Crystal	Case	Functional	Remark	Result
interstitial O$_2$ in low-density a-InGaZnO$_4$ (5.53 g/cm³)	site: beside a void, form at q = 0: triplet O$_2$, metal bonds: none on either O, E$_C$ − E$_F$ = 0 eV, reference: O$_2$(g)	HSE06 hybrid DFT	a learned potential made the glass; not checked against measurements, and a related check on crystals missed; without dispersion; one site in one model; includes a lasting rearrangement of the glass	formation energy of the defect in the 0 charge state 0.50 eV; formation energy of the defect in the -2 charge state -0.94 eV
SiH2SiH2 adsorbed on Si-terminated tetragonal MoSi2(112)	-	r2SCAN+rVV10//rev-vdW-DF2	the same calculation in rev-vdW-DF2 missed its lab check; some starts fell apart, so it may be short-lived	E$_{form}$ using SiH$_4$ gas and H$_2$ gas as references -1.10 eV
Co(tmeda)(C2H5)Cl adsorbed on Al/Co-terminated CoAl(110)	tmeda: tetramethylethylenediamine	optB88-vdW//rev-vdW-DF2	the same calculation in rev-vdW-DF2 missed its lab check; the program warned about an electronic state; some starts fell apart, so it may be short-lived	formation energy (reference states: Co(s), CH$_4$(g), NH$_3$(g), HCl(g), H$_2$(g)) 5.43 eV
carbon adatom on oxygen-precovered iridium (211) (3.7 × 10¹⁴ O atoms/cm²)	supercell area of 1.09 nm²	RPBE//rev-vdW-DF2	the same calculation in rev-vdW-DF2 missed its lab check on clean surfaces	E$_{form}$ using CH$_4$ gas and H$_2$ gas as references 2.11 eV; E$_{ads}$ − E$_{ads}$(clean surface), positive if weaker 0.53 eV
Si(CH$_3$)$_3$/Ni(111) adsorption system	-	rev-vdW-DF2	this method missed its lab check	ΔE$_f$ (vs. CH$_4$(g), SiH$_4$(g), H$_2$(g)) -0.27 eV
CH3CH2CH2CH2 adsorbed on Rh(211)	-	r2SCAN+rVV10//rev-vdW-DF2	the same calculation in rev-vdW-DF2 missed its lab check; the slab's lower magnetic state isn't used	E$_{form}$ using CH$_4$ gas and H$_2$ gas as references 1.72 eV
surface-bound AlF$_2$ on aluminum-terminated Al$_3$Ti(110)	-	optB88-vdW//rev-vdW-DF2	the same calculation in rev-vdW-DF2 missed its lab check	reaction energy of formation from solid aluminum, gaseous HF and gaseous H$_2$ -4.08 eV
nitrogen adatom on oxygen-precovered ruthenium (0001) (11.8 × 10¹⁴ O atoms/cm²)	supercell area of 1.02 nm²	optB88-vdW//rev-vdW-DF2	the same calculation in rev-vdW-DF2 missed its lab check on clean surfaces	E$_{form}$ using NH$_3$ gas and H$_2$ gas as references 1.05 eV; E$_{ads}$ − E$_{ads}$(clean surface), positive if weaker 1.43 eV
Cl_O defect in a-In-Ga-O (In/Ga = 2/1)	O site, d(O–Ga) = 1.86, 1.94 Å and d(O–In) = 2.26 Å in the pristine structure, E$_F$ = E$_{CBM}$, chemical potentials from ½Cl$_2$ and ½O$_2$	DD-PBE0	a learned potential made the glass; not checked against measurements; one site in one model; includes a lasting rearrangement of the glass	formation energy of the defect in the -1 charge state 3.50 eV
N_O defect in amorphous Ga$_2$O$_3$	O site originally coordinated by three Ga at 1.82, 1.91 and 1.95 Å, Fermi level at the CBM, relative to ½N$_2$ and ½O$_2$	DD-PBE0	a learned potential made the glass; not checked against measurements, and a related check on crystals missed; one site in one model	formation energy of the defect in the +1 charge state 7.16 eV; formation energy of the defect in the -1 charge state 3.20 eV
Ta(HN(CH3)2)(N(CH3)2)2(NH) adsorbed on N-terminated ε-TaN(10-11)	-	rev-vdW-DF2	this method missed its lab check	formation energy relative to Ta(s), CH$_4$(g), NH$_3$(g) and H$_2$(g) 0.09 eV
SiH2 adsorbed on Mo(321)	-	rev-vdW-DF2	this method missed its lab check; some starts fell apart, so it may be short-lived	E$_{form}$ using SiH$_4$ gas and H$_2$ gas as references -2.13 eV
Cl_O defect in a-Ga-Zn-O (Ga/Zn = 5/1)	O site originally coordinated by three Ga at 1.87, 1.93 and 1.95 Å, Fermi level at the CBM, relative to ½Cl$_2$ and ½O$_2$	DD-PBE0	a learned potential made the glass; not checked against measurements; one site in one model; includes a lasting rearrangement of the glass	formation energy of the defect in the +1 charge state 3.87 eV; formation energy of the defect in the -1 charge state 2.88 eV
CH$_3$C adsorbed on the Si-terminated HfSi(210) surface (b < c < a)	-	RPBE//rev-vdW-DF2	the same calculation in rev-vdW-DF2 missed its lab check	E$_{form}$ using CH$_4$ gas and H$_2$ gas as references 2.39 eV
Co/Si-terminated CoSi(100) with adsorbed SiI$_2$CH$_2$CHCH$_2$	-	rev-vdW-DF2	this method missed its lab check; a pose with a barely broken bond is lower; some starts fell apart, so it may be short-lived	ΔE$_{form}$ (ref. CH$_4$(g), SiH$_4$(g), HI(g), H$_2$(g)) -1.50 eV
CHNH adsorbed on Si-terminated ZrSi2(021) (axes c < a < b)	-	RPBE//rev-vdW-DF2	the same calculation in rev-vdW-DF2 missed its lab check	ΔE$_f$ (vs. CH$_4$(g), NH$_3$(g), H$_2$(g)) 1.64 eV